Calculated properties

## alpha-quartz silica, v<sub>O</sub>–H<sub>i</sub>, charge +1, C1 symmetry
RPBE at r2SCAN's lattice results
remark: further local modes may be missing
d(H–Si) at the defect: 1.468 Å